Calculated properties

Compound & Case & Theory & Remark & Result \\
\hline
bare TiC(100) & ordered monolayer of the amine C8H19N (R-NH2 → RNH2*, R = octyl), 4.29 molecules per nm², 2 per cell & r²SCAN+rVV10 on rev-vdW-DF2 geometries & not checked against measurements & SAM formation energy per molecule vs the unfunctionalized surface and gas-phase precursor (negative if exothermic) -1.49 eV; work function Φ of the uncoated substrate 4.55 eV \\
bare rutile TiO2(110) & ordered monolayer of the alcohol C10H5F17O (R-OH → RO* + H*, R = 1H,1H,2H,2H-perfluorodecyl, H* on a surface anion), 2.09 molecules per nm², 2 per cell & rev-vdW-DF2 & not checked against measurements; sensitive to the slab's thickness & SAM formation energy per molecule vs the unfunctionalized surface and gas-phase precursor (negative if exothermic) -1.92 eV; reaction energy per unit area relative to the uncoated surface and gas-phase molecules (negative = favorable) -4.0 eV/nm² \\
bare Al(111) & ordered monolayer of the phosphonic acid C6H7O3P (R-PO(OH)2 → RPO3H* + ½ H2, R = phenyl), 3.63 molecules per nm², 1 per cell & BEEF-vdW on rev-vdW-DF2 geometries & not checked against measurements; a thicker slab binds a little more weakly & SAM formation energy per molecule vs the unfunctionalized surface and gas-phase precursor (negative if exothermic) -2.56 eV \\
unmodified rhodium (111) & ordered monolayer of the thiol C11H24OS (R-SH → RS* + ½ H2, R = 11-hydroxyundecyl), 4.02 molecules per nm², 1 per cell & rev-vdW-DF2 & not checked against measurements & SAM formation energy per molecule vs the unfunctionalized surface and gas-phase precursor (negative if exothermic) -2.96 eV; reaction energy per unit area relative to the uncoated surface and gas-phase molecules (negative = favorable) -11.9 eV/nm²; work function Φ of the uncoated substrate 5.47 eV \\
bare NiAl(110) & ordered monolayer of the alkyne C8H6 (R-C≡CH → RCC* + ½ H2, R = phenyl), 3.46 molecules per nm², 2 per cell & optB88-vdW on rev-vdW-DF2 geometries & not checked against measurements & SAM formation energy per molecule vs the unfunctionalized surface and gas-phase precursor (negative if exothermic) -1.47 eV \\
uncoated RuO2(110) substrate & ordered monolayer of the phosphonic acid C12H27O3P (R-PO(OH)2 → RPO3H* + H*, R = dodecyl, H* on a surface anion), 3.4 molecules per nm², 2 per cell & rev-vdW-DF2 & not checked against measurements; r2SCAN+rVV10's magnetism here may be an artefact; a proton has passed between the heads, so the equation gives their average form; without spin, though the layer may be magnetic & SAM formation energy per molecule vs the unfunctionalized surface and gas-phase precursor (negative if exothermic) -3.92 eV; reaction energy per unit area relative to the uncoated surface and gas-phase molecules (negative = favorable) -13.3 eV/nm² \\
uncoated AlN(10-10) substrate & ordered monolayer of the phosphonic acid C11H26NO3P (R-PO(OH)2 → RPO3H* + H*, R = 11-aminoundecyl, H* on a surface anion), 3.24 molecules per nm², 1 per cell & BEEF-vdW on rev-vdW-DF2 geometries & not checked against measurements; protons moved, so the layer isn't quite the equation's product & SAM formation energy per molecule vs the unfunctionalized surface and gas-phase precursor (negative if exothermic) -6.93 eV \\
wurtzite ZnO, clean (10-10) surface & ordered monolayer of the phosphonic acid C6H6F9O3P (R-PO(OH)2 → RPO3H* + H*, R = 1H,1H,2H,2H-perfluorohexyl, H* on a surface anion), 1.99 molecules per nm², 1 per cell & optB88-vdW on rev-vdW-DF2 geometries & not checked against measurements & SAM formation energy per molecule vs the unfunctionalized surface and gas-phase precursor (negative if exothermic) -4.13 eV \\